Calculated properties

According to HSE06, the (100) surface of BeCu2Br4 (I-42m) (8.4 Å film) has a specific surface energy of 0.09 J/m².

At the PET-OMAD-S (machine-learned potential) level, the tetragonal Al4 In1 P1 Sb4(100) surface (I-4) (9.6 Å thin film) shows a specific surface energy of 0.87 J/m².

At the HSE06 level, the rhombohedral Be1 Cd2 S4 Zn1(11-20) surface (R3m) (9.6 Å thin film) shows a specific surface energy of 0.23 J/m².

According to r2SCAN+SOC, the hexagonal Al3 Ir2 Pd1 Zr3(10-10) surface (P-62m) (12.3 Å thin film) (remark: doubtful: it includes the strain energy of another functional's geometry) has a specific surface energy of 2.27 J/m².

At the SevenNet-l3i5 (machine-learned potential) level, the tetragonal Co2 Fe3(101) surface (P4/mmm) (11.0 Å thin film) shows a specific surface energy of 2.81 J/m².

According to vdW-DF3-opt1, the tetragonal Ga10 La2 Pd1(101) surface (I4/mmm) (12.9 Å thin film) (remark: doubtful: it includes the strain energy of another functional's geometry) has a specific surface energy of 0.99 J/m².

According to r2SCAN+SOC, the tetragonal C1 Hf3 N2 Nb1(100) surface (I4mm) (11.2 Å thin film) (remark: doubtful: it includes the strain energy of another functional's geometry) has a specific surface energy of 1.70 J/m².

According to AM05, the monoclinic Ca3 Sr1 Zn1(010) surface (Cm) (6.2 Å thin film) (remark: doubtful: it includes the strain energy of another functional's geometry) has a specific surface energy of 0.76 J/m².

According to HSE06, the orthorhombic Hg1 S1 Te3 Zn3(010) surface (Amm2) (8.5 Å thin film) has a specific surface energy of 0.29 J/m².

At the HSE06 level, the tetragonal Mo1 Nb2 Zr1(110) surface (P4/mmm) (4.6 Å thin film) (remark: doubtful: it includes the strain energy of another functional's geometry) shows a specific surface energy of 2.13 J/m².

According to HSE06, the orthorhombic dicesium selenide(010) surface (Fdd2) (4.8 Å thin film) (remark: doubtful: it includes the strain energy of another functional's geometry) has a specific surface energy of 0.04 J/m².

At the HSE06 level, the tetragonal Al2 Ba1 Pt2(100) surface (I4/mmm) (8.5 Å thin film) (remark: doubtful: it includes the strain energy of another functional's geometry) shows a specific surface energy of 1.01 J/m².

At the MACE-MPA-0 (machine-learned potential) level, the (11-20) surface of CsNaCd2Sb2 (P-3m1) (4.8 Å film) shows a specific surface energy of 0.31 J/m².

At the PET-OMAD-S (machine-learned potential) level, the (110) surface of Ca2MgAu (P4/mmm) (7.6 Å film) shows a specific surface energy of 0.59 J/m².

According to MACE-MPA-0 (machine-learned potential), the (001) surface of MgGaAs (C2) (7.5 Å film) (remark: doubtful) has a specific surface energy of 0.35 J/m².

At the HSE06 level, the monoclinic Sn1 Te5(100) surface (P2/m) (11.0 Å thin film) (remark: doubtful: it includes the strain energy of another functional's geometry) shows a specific surface energy of 0.30 J/m².